Calculated properties

crystal & space group & system & method & remark & result \\
\hline
B2 ruthenium aluminide & No. 221 & - & LAK & doubtful & reflectance at 589 nm 52.49 %; refractive index at 589 nm 0.936; extinction coefficient at 589 nm 2.033 \\
calcium iridate & No. 63 & - & rMS-RPBEl & - & reflectance at 589 nm 20.08 %; refractive index at 589 nm 2.622; extinction coefficient at 589 nm 0.064; refractive index at 193 nm 2.308; extinction coefficient at 193 nm 1.513 \\
PtAg$_3$ & No. 221 & lutetium on the platinum site ($\mathrm{Lu_{Pt}}$), 1 in every 8 substituted & DFT (PBEsol) & - & reflectance at 589 nm 65.43 %; refractive index at 589 nm 1.840; extinction coefficient at 589 nm 3.637; refractive index at 193 nm 1.259; extinction coefficient at 193 nm 1.420 \\
BaSrRu2O6 & Imm2 & - & DFT (PBEsol) & doubtful: two programs disagree under PBEsol & reflectance at 589 nm 14.18 %; extinction coefficient at 589 nm 0.636; extinction coefficient at 193 nm 1.125 \\
HfSc$_7$As$_4$ & No. 121 & - & MS-B86bl & - & reflectance at 589 nm 40.04 %; refractive index at 589 nm 2.914; extinction coefficient at 589 nm 2.030; refractive index at 193 nm 1.556; extinction coefficient at 193 nm 2.304 \\
LaPd$_4$Al$_3$ & No. 12 & - & rSCAN & - & reflectance at 589 nm 67.96 %; refractive index at 589 nm 1.231; extinction coefficient at 589 nm 3.223; refractive index at 193 nm 1.477; extinction coefficient at 193 nm 1.633 \\
Ir$_5$Au & No. 10 & - & r2SCAN meta-GGA & - & reflectance at 589 nm 76.03 %; refractive index at 589 nm 2.770; refractive index at 193 nm 1.016 \\
Ca$_6$CoNiMn$_2$O$_{12}$ & No. 155 & - & DFT (PBEsol) & not the ground state & reflectance at 589 nm 18.56 %; refractive index at 589 nm 2.506; extinction coefficient at 589 nm 0.133; refractive index at 193 nm 1.923; extinction coefficient at 193 nm 1.057 \\
TiAlIr$_2$Co$_8$ & No. 115 & - & r2SCAN meta-GGA & doubtful & reflectance at 589 nm 60.05 %; refractive index at 589 nm 3.310; extinction coefficient at 589 nm 3.816; refractive index at 193 nm 1.255; extinction coefficient at 193 nm 1.829 \\
AuAgF$_6$ & No. 148 & mercury on the gold site ($\mathrm{Hg_{Au}}$), 1 in every 4 substituted & HLE17 & doubtful: the moment doesn't fit the electron count, so bands are partly filled on this k-mesh & reflectance at 589 nm 45.20 %; refractive index at 589 nm 1.204; extinction coefficient at 589 nm 1.982; refractive index at 193 nm 0.808; extinction coefficient at 193 nm 0.044 \\
MgZrPdIn & No. 216 & - & SOGGA & - & reflectance at 589 nm 46.43 %; refractive index at 589 nm 2.786; extinction coefficient at 589 nm 2.543; refractive index at 193 nm 1.242; extinction coefficient at 193 nm 2.324 \\
InB4P3Sb2 & Cm & - & rev-vdW-DF2 & - & reflectance at 589 nm 36.03 %; refractive index at 589 nm 3.973; extinction coefficient at 589 nm 0.336; refractive index at 193 nm 1.605; extinction coefficient at 193 nm 2.953 \\
Cd$_3$SbBr$_3$ & No. 221 & - & mBEEF & - & reflectance at 589 nm 26.95 %; refractive index at 589 nm 2.819; extinction coefficient at 589 nm 0.923; refractive index at 193 nm 1.468; extinction coefficient at 193 nm 1.136 \\
Ru$_3$Pt$_5$Al$_8$ & No. 221 & - & DFT-LDA & doubtful & reflectance at 589 nm 47.71 %; refractive index at 589 nm 2.677; extinction coefficient at 589 nm 2.638 \\